DFT results

Calculations on Hg$_{2}$TeI$_{2}$ (No. 122) with r²SCAN+rVV10 yield a mass density of 6.66 g cm⁻³, a signed distance to the hull of all other phases (positive above) of 125 meV atom⁻¹ and an atomization energy per atom of 1.56 eV per atom.
With DFT-r2SCAN, we obtain for ZnMn$_{3}$Nb$_{3}$Si$_{2}$ (No. 174) a mass density of 7.00 g cm⁻³, an atomization energy per atom of 4.84 eV per atom and a DOS(E$_{F}$) of 0.35 per eV per atom.
Calculations on Ni2SiO3(O2) (P-6m2) with r²SCAN+U yield a mass density of 5.02 g cm⁻³ and a signed distance to the hull of all other phases (positive above) of 224 meV atom⁻¹.
Calculations on Mg$_{3}$O$_{5}$Se (No. 2) with r²SCAN+rVV10 yield a mass density of 4.10 g cm⁻³, a signed distance to the hull of all other phases (positive above) of 62 meV atom⁻¹ and an atomization energy per atom of 4.79 eV per atom.
Calculations on Cs12Pb12B12Se37 (P1) with r²SCAN+rVV10 yield a mass density of 5.14 g cm⁻³, a signed distance to the hull of all other phases (positive above) of 36 meV atom⁻¹ and an atomization energy per atom of 3.75 eV per atom.
Calculations on CuNiF8 (Imm2) with DFT-r2SCAN yield a mass density of 4.17 g cm⁻³, a signed distance to the hull of all other phases (positive above) of 87 meV atom⁻¹ and an atomization energy per atom of 2.93 eV per atom.
With SCAN, we obtain for CaBaSi (No. 62) a mass density of 3.47 g cm⁻³.
With DFT-r2SCAN, we obtain for Li5Fe4Co2As6 (P4mm) a mass density of 5.05 g cm⁻³, a signed distance to the hull of all other phases (positive above) of 47 meV atom⁻¹, an atomization energy per atom of 3.55 eV per atom and a DOS(E$_{F}$) of 0.21 per eV per atom.